DFT results

Within HSE06 on r²SCAN geometries, an O atom (bonded to 2 Ga and 1 Zn; 3.56 Å from the defect) at interstitial H (charge -1; as H on metal; nearest metals Ga at 1.7 Å, Zn at 1.8 Å, Ga at 2.9 Å, Zn at 2.9 Å and Ga at 3.2 Å) in glassy InGaZnO4 (remark: such values missed their lab check; a learned potential made the glass; usually not the lowest form at this charge) is found to have a ¹⁷O quadrupolar coupling constant C_Q of 4.50 MHz.

Within PBE0-D3(BJ)//ωB97X-D3(BJ), the gas-phase dissociation BBrI → BI + Br (remark: not checked against measurements) is found to have a bond dissociation energy (BDE) at 0 K of 3.25 eV.

Within r²SCAN on HSE06 geometries, interstitial Ni in monoclinic HfO2 [P21/c] (charge +3, spin 1/2, about C1 symmetry) is found to have a combined contribution of all hafnium atoms to the net spin magnetisation of 0.00 electrons, a combined contribution of all nickel atoms to the net spin magnetisation of 0.85 electrons and a combined contribution of all oxygen atoms to the net spin magnetisation of 0.14 electrons.

Within r²SCAN, a Ga atom (bonded to 5 O at 1.84 to 2.15 Å) in amorphous In-Ga-Zn oxide (In:Ga:Zn = 1:4:1) (defect-free, quenched sample 2) (remark: such values missed their lab check; a learned potential made the glass) is found to have a gallium-71 quadrupolar coupling C_Q of -19.9 MHz and an asymmetry parameter η of the electric field gradient tensor of 0.63.

Within r²SCAN, the Σ3 (111)[1-10] symmetric tilt grain boundary in CsCl-type NiAl (0 K tensile test along the boundary normal without Poisson contraction, 32-site bicrystal, smallest width 4.0 Å, boundary separation 14 Å, cutoff energy 450 eV, strain referenced to the pristine bicrystal length, tensile positive) (remark: not fully relaxed) is found to have a stress along the loading direction at 18% strain of 16.0 GPa.

the second transition state in the aqueous cleavage of the Si-O bond of Si(CH3)2(OH)-OSiH3 (a cluster model of a low-k organosilicate) by water (helped by H3PO4) (3 further explicit waters, etchant at 1 mol/L, associative path; at this point: Si-O breaks and H transfer) was studied in ωB97M-V/SMD//B3LYP-D4, where its Si-O WBO (bond to leaving group) equals 0.21, its IAO partial charge of the central Si equals 1.66 e and its charge of the departing O atom in the intrinsic atomic orbital basis equals -0.86 e.

the beryllium–arsenic neutral-atom pair in isolation (lowest-energy electronic solution found, vs. two non-interacting atoms) was studied in scalar-relativistic ωB97M-V (remark: not checked against measurements), where its interatomic potential at 0.35 Å equals 774.4 eV, its interatomic potential at 0.4 Å equals 566.8 eV, its interatomic potential at 0.45 Å equals 418.9 eV, its interatomic potential at 0.5 Å equals 310.3 eV, its interatomic potential at 0.6 Å equals 174.7 eV and its interatomic potential at 0.7 Å equals 103.8 eV.

CsCl-type HfRu was studied in PBEsol + Boltzmann transport with electron-phonon scattering (remark: the same calculation in r2SCAN missed its lab check), where its phonon-limited electrical resistivity at 295 K equals 5.35 micro-ohm cm and its phonon-limited electron mean free path at 295 K, calculated as ρλ divided by the phonon-limited resistivity equals 38.3 nm.